DFT results

r2SCAN run on HfO2:(Y,P) in the polar Pca2₁ phase, on 6.25% and 6.25% of cation sites respectively, σ = 0, Hf28Y2P2O64 SQS (one configuration), homogeneous P reversal through Pbcm, O anions traversing the metal planes (remark: not checked against measurements) finished: transition-state energy for polarization switching, relative to the initial polar state = 214.3 meV per formula unit, total energy change on polarization reversal with the dopant configuration frozen = -4.7 meV per formula unit, ferroelectric polarization Ps along c, half of the total reversal 2P_s = 83.6 μC/cm2
r2SCAN run on wurtzite AlN with Ca on 16.7% of the cation sites and Hf on 16.7% of the cation sites, (0001) film at -1% biaxial strain, one quasi-random Al32Ca8Hf8N48 cell, uniform polarization reversal through the layered hexagonal structure (remark: not checked against measurements) finished: transition-state energy for polarization switching, relative to the initial polar state = 383.8 meV per formula unit, total energy change on polarization reversal with the dopant configuration frozen = -14.0 meV per formula unit, ferroelectric polarization Ps along c, half of the total reversal 2P_s = 117.9 μC/cm2
PBEsol run on silver-doped Hf0.5Zr0.5O2 in the polar Pca2_1 phase, Ag on 6.25% of cation sites with compensating V_O on 4.69% of O sites, zero stress, single Hf15Zr15Ag2O61 SQS, lowest-energy unconstrained switching path found, 32 f.u. reversed (remark: not checked against measurements; its saddle is one of uniform reversal) finished: transition-state energy for polarization switching, relative to the initial polar state = 14.2 meV per formula unit
HSE06 on r²SCAN+rVV10 geometries run on Si-doped wurtzite Al0.75Sc0.25N with Si on 6.25% of cation sites and charge-compensating vacancies on 2.08% of cation sites, (0001) thin film, -3% epitaxial strain, one Al32Sc12Si3N48 SQS supercell, lowest unconstrained path found for ferroelectric switching of 48 f.u. (remark: not checked against measurements) finished: transition-state energy for polarization switching, relative to the initial polar state = 60.2 meV per formula unit
r²SCAN+rVV10 run on beryllium- and hafnium-codoped wurtzite AlN, with 25% and 25% of cation sites occupied, respectively, zero stress, single Al24Be12Hf12N48 SQS, lowest-energy unconstrained switching path found, 48 f.u. reversed (remark: not checked against measurements) finished: transition-state energy for polarization switching, relative to the initial polar state = 51.6 meV per formula unit
r²SCAN+rVV10 run on polar orthorhombic (Pca21) HfO2 with Sc on 6.25% of the cation sites and compensating vacancies on 1.56% of the O sites, (001) film at -2% biaxial strain, one quasi-random Hf30Sc2O63 cell, lowest unconstrained path found for polarization reversal in 32 formula units (remark: not checked against measurements; the path passes a structure below both polar states) finished: transition-state energy for polarization switching, relative to the initial polar state = 29.7 meV per formula unit
r2SCAN run on La/H co-substituted polar orthorhombic Hf0.5Zr0.5O2, La at 6.25% of the cation sublattice and H at 3.12% of the anion sublattice, zero stress, single Hf15Zr15La2O62H2 SQS, lowest-energy unconstrained switching path found, 32 f.u. reversed (remark: not checked against measurements) finished: transition-state energy for polarization switching, relative to the initial polar state = 44.4 meV per formula unit
r2SCAN run on ZrO2:(Mg,Mo) in the polar Pca2₁ phase, on 6.25% and 6.25% of cation sites respectively, zero stress, single Zr28Mg2Mo2O64 SQS, lowest-energy unconstrained switching path found, 32 f.u. reversed (remark: not checked against measurements; the saddle is unconfirmed) finished: transition-state energy for polarization switching, relative to the initial polar state = 10.3 meV per formula unit
r²SCAN+rVV10 run on polar orthorhombic (Pca21) HfO2 with Se on 1.56% of the anion sites, stress-free, Hf32O63Se cell, uniform polarization reversal with oxygen crossing the cation planes, through Pbcm (remark: not checked against measurements) finished: transition-state energy for polarization switching, relative to the initial polar state = 142.4 meV per formula unit, total energy change on polarization reversal with the dopant configuration frozen = 0.1 meV per formula unit, ferroelectric polarization Ps along c, half of the total reversal 2P_s = 64.9 μC/cm2
LDA run on polar orthorhombic (Pca21) Hf0.5Zr0.5O2 with Sn on 6.25% of the cation sites, (111) film at +2% biaxial strain, one quasi-random Hf15Zr15Sn2O64 cell, uniform polarization reversal with oxygen crossing the cation planes, through Pbcm (remark: not checked against measurements) finished: transition-state energy for polarization switching, relative to the initial polar state = 169.7 meV per formula unit, total energy change on polarization reversal with the dopant configuration frozen = 3.6 meV per formula unit, ferroelectric polarization Ps along c, half of the total reversal 2P_s = 71.9 μC/cm2
LDA run on o-ZrO2 (Pca2_1) anion-codoped with N (1.56% of the anion sites) and Cl (1.56% of the anion sites), stress: 0, cell: Zr32O62NCl, polarization reversal path: lowest found without constraints, formula units switched: 32 (remark: not checked against measurements) finished: transition-state energy for polarization switching, relative to the initial polar state = 33.2 meV per formula unit
r2SCAN run on ZrO2:(Y,W) in the polar Pca2₁ phase, on 12.5% and 6.25% of cation sites respectively, zero stress, single Zr26Y4W2O64 SQS, homogeneous polarization switching via the tetragonal phase (remark: not checked against measurements; the tetragonal structure is distorted) finished: transition-state energy for polarization switching, relative to the initial polar state = 13.7 meV per formula unit, total energy change on polarization reversal with the dopant configuration frozen = -2.9 meV per formula unit, ferroelectric polarization Ps along c, half of the total reversal 2P_s = 42.9 μC/cm2
HSE06 on r²SCAN+rVV10 geometries run on strontium-doped ZrO2 in the polar Pca2_1 phase, Sr on 6.25% of cation sites with compensating V_O on 3.12% of O sites, (001)-oriented film at 0% epitaxial strain, biaxial, one Zr30Sr2O62 special quasirandom structure, uniform switching through the Pbcm phase, oxygen ions passing through the cation planes (remark: not checked against measurements) finished: transition-state energy for polarization switching, relative to the initial polar state = 145.6 meV per formula unit
PBEsol run on Pca2₁ Hf0.25Zr0.75O2 with 3.12% Ge on the cation sites, zero stress, single Zr24Hf7GeO64 SQS, homogeneous polarization switching via the tetragonal phase (remark: not checked against measurements) finished: transition-state energy for polarization switching, relative to the initial polar state = 30.4 meV per formula unit, total energy change on polarization reversal with the dopant configuration frozen = 0.0 meV per formula unit, ferroelectric polarization Ps along c, half of the total reversal 2P_s = 50.1 μC/cm2
LDA run on Zr-doped wurtzite AlN with Zr on 6.25% of cation sites and charge-compensating vacancies on 2.08% of cation sites, (0001) film, -3% biaxial strain, Al44Zr3N48 SQS cell, homogeneous polarization switching via the h-BN-like structure (remark: not checked against measurements) finished: transition-state energy for polarization switching, relative to the initial polar state = 526.3 meV per formula unit, total energy change on polarization reversal with the dopant configuration frozen = 0.2 meV per formula unit, ferroelectric polarization Ps along c, half of the total reversal 2P_s = 143.8 μC/cm2
r²SCAN+rVV10 run on aluminum-doped Hf0.25Zr0.75O2 in the polar Pca2_1 phase, Al on 6.25% of cation sites with compensating V_O on 1.56% of O sites, zero stress, single Zr23Hf7Al2O63 SQS, homogeneous polarization switching via the tetragonal phase (remark: not checked against measurements) finished: transition-state energy for polarization switching, relative to the initial polar state = 38.6 meV per formula unit, total energy change on polarization reversal with the dopant configuration frozen = 37.8 meV per formula unit, ferroelectric polarization Ps along c, half of the total reversal 2P_s = 39.3 μC/cm2